First-principles data

Compound, Space group, System, Theory, Remark, Electron-phonon resistivity at 300 K [μΩ·cm], observed
tetragonal Sn3NiBa, I4mm, cell parameters taken from SrNiSn3, DFT (PBEsol), -, 18, -
tetragonal Ir2BaAs2, I4/mmm, -, DFT (r2SCAN), -, 51, -
tetragonal Al2Co3Mg, P4/mmm, -, DFT (PBEsol), -, 4, -
hexagonal HfNbCGa, P63mc, -, DFT (PBEsol), -, 22, -
trigonal Al2AgAu2Sr, P-3m1, -, DFT (PBEsol), -, 12, -
Ti4CuInN2, P-6m2, -, DFT (PBEsol), -, 66, -
Rh3Pt, Cmmm, -, DFT (r2SCAN), -, 7, -
beta-Nb2N, P-31m, -, DFT (PBEsol), -, 26, Nb2N (phase not stated): resistivity = 142 μΩ cm (293 K)
trigonal Ta3VCN3, P3m1, -, DFT (PBEsol), -, 27, -
hexagonal Ga2Rh3Ba, P6/mmm, -, DFT (PBEsol), -, 13, -
orthorhombic ZnSrBaGe, Amm2, -, DFT (r2SCAN), doubtful, 287, -
monoclinic ZnNb, P21/m, -, DFT (PBEsol), -, 30, -